Simulation summary

Crystal  Space group  Case  Theory  Remark  Result
lanthanum scandium indium oxide (La₂ScInO₆)  R3̄  using the La₂AlInO₆ cell parameters  DFT (r2SCAN)  -  lowest zone-centre optic mode frequency (negative when imaginary) -65.40 1/cm
yttrium gallium nitride (YGa₃N₄)  I4̄2m  using the InGa₃N₄ cell parameters  DFT (r2SCAN)  -  lowest zone-centre optic mode frequency (negative when imaginary) 171.5 1/cm; mean electronic dielectric constant ε_∞ 5.930; directionally averaged long-wavelength refractive index 2.435; birefringence n_∥ − n_⊥ relative to the optic axis 0.011
CdCu₂GeSeTe₃  Cm  (001) biaxial strain, ε = -0.75%  MACE-MPA-0 (machine-learned potential)  -  lowest zone-centre optic mode frequency (negative when imaginary) 45.26 1/cm
Nb₂Pt intermetallic  I4/mcm  -  hybrid DFT (HSE06)  -  lowest zone-centre optic mode frequency (negative when imaginary) 99.21 1/cm
MgHf2C  P63/mmc  -  PET-MAD-S 1.6 (machine-learned potential)  -  lowest zone-centre optic mode frequency (negative when imaginary) 29.52 1/cm
MgCaTe2  P4/mmm  -  BLYP  -  lowest zone-centre optic mode frequency (negative when imaginary) 50.77 1/cm
SrH₂CdO₂Cl₂  P3m1  -  hybrid DFT (HSE06)  -  lowest zone-centre optic mode frequency (negative when imaginary) 38.53 1/cm
Zn₆SSe₂Te₃  P3m1  -  DFT (PBEsol)  -  lowest zone-centre optic mode frequency (negative when imaginary) 27.44 1/cm; directionally averaged lattice thermal conductivity κ_L at 300 K 7.256 W/m-K; 300 K lattice thermal conductivity (LTC) transverse to the c axis 8.094 W/m-K; mean phonon thermal conductivity κ_ph at 300 K, excluding phonon-isotope scattering 7.503 W/m-K
Sn3S2Se4  P3m1  -0.5% uniaxial strain along [0001]  rVV10  -  lowest zone-centre optic mode frequency (negative when imaginary) 21.89 1/cm
PdIn2  R-3m  -  DFT (r2SCAN)  -  lowest zone-centre optic mode frequency (negative when imaginary) 65.56 1/cm
Pt₈Ag intermetallic  I4/mmm  using the Pt₈Cu cell parameters  EAM (force field)  -  lowest zone-centre optic mode frequency (negative when imaginary) 90.46 1/cm
tantalum selenide (Ta₂Se)  P4/nmm  (001) biaxial strain, ε = +1%  r²SCAN+D3(BJ)  -  lowest zone-centre optic mode frequency (negative when imaginary) 45.75 1/cm
indium gallium nitride (In₂Ga₃N₅)  I4̄m2  -  PET-MAD-S 1.6+D3(BJ) (machine-learned potential)  -  lowest zone-centre optic mode frequency (negative when imaginary) 88.26 1/cm; directionally averaged lattice thermal conductivity κ_L at 300 K 78.88 W/m-K; 300 K lattice thermal conductivity (LTC) transverse to the c axis 94.39 W/m-K; mean phonon thermal conductivity κ_ph at 300 K, excluding phonon-isotope scattering 85.74 W/m-K
ScSeH  P-6m2  -  DFT (LDA)  -  lowest zone-centre optic mode frequency (negative when imaginary) 253.4 1/cm
Sc₂Co₃Ga intermetallic  R3̄m  under 5 GPa pressure  hybrid DFT (HSE06)  -  lowest zone-centre optic mode frequency (negative when imaginary) 103.5 1/cm
ScPd2Si2  I4/mmm  -  HISS  -  lowest zone-centre optic mode frequency (negative when imaginary) 81.45 1/cm
Ti₄IrZn intermetallic  P4/mmm  -  DFT (PBEsol)  -  lowest zone-centre optic mode frequency (negative when imaginary) 108.4 1/cm
RuMgGe₂O₆  C2/m  using the MgRuPb₂O₆ cell parameters  DFT (r2SCAN)  doubtful  lowest zone-centre optic mode frequency (negative when imaginary) -95.44 1/cm
D019 Mn₃Ge  -  +2.4% biaxial strain in (0001), no Poisson relaxation  DFT (PBEsol)  -  lowest zone-centre optic mode frequency (negative when imaginary) 116.1 1/cm
strontium bismuth oxide (SrBi₂O₄)  C2/m  (100) biaxial strain, ε = -1.5%  r²SCAN+D3(BJ)  -  lowest zone-centre optic mode frequency (negative when imaginary) 36.61 1/cm
TiAg₂Al intermetallic  Fm3̄m  -  EAM (force field)  -  lowest zone-centre optic mode frequency (negative when imaginary) 115.8 1/cm
CdRb₂F₂Cl₂  I4/mmm  under 3 GPa pressure  AM05  -  lowest zone-centre optic mode frequency (negative when imaginary) 54.99 1/cm
Hf2GaN  P63/mmc  -  MACE-MPA-0 (machine-learned potential)  -  lowest zone-centre optic mode frequency (negative when imaginary) 48.07 1/cm
NiAs-type IrSb  -  uniaxial [11̄00] strain of +2.4%  MACE-MPA-0 (machine-learned potential)  -  lowest zone-centre optic mode frequency (negative when imaginary) 70.81 1/cm
lithium nickel bromide (LiNiBr₄)  I4̄  -  DFT (r2SCAN)  not the ground state  lowest zone-centre optic mode frequency (negative when imaginary) 37.71 1/cm
Ti₂WNi intermetallic  P4/mmm  -  hybrid DFT (HSE06)  -  lowest zone-centre optic mode frequency (negative when imaginary) 148.3 1/cm
sodium silver aluminum sulfide (NaAgAl₂S₄)  I4̄  (001) biaxial strain, ε = +2%  DFT (PBEsol)  -  lowest zone-centre optic mode frequency (negative when imaginary) 57.28 1/cm
AgInI4  I-4  at 3 GPa  DFT (r2SCAN)  -  lowest zone-centre optic mode frequency (negative when imaginary) 37.20 1/cm
titanium molybdenum nitride (Ti₃MoN₄)  P6̄m2  -  hybrid DFT (HSE06)  -  lowest zone-centre optic mode frequency (negative when imaginary) 238.7 1/cm
K₂RbTeF  P4/mmm  -  DFT (PBEsol)  -  lowest zone-centre optic mode frequency (negative when imaginary) 58.74 1/cm
2H-SiGe  -  under 4 GPa pressure  PET-MAD-S 1.6 (machine-learned potential)  -  lowest zone-centre optic mode frequency (negative when imaginary) 76.54 1/cm
stannite Cu2ZnGeSe4  I-42m  +5.4% shear strain between [001] and [100]  CHGNet 0.3.0+D3(BJ) (machine-learned potential)  -  lowest zone-centre optic mode frequency (negative when imaginary) 29.10 1/cm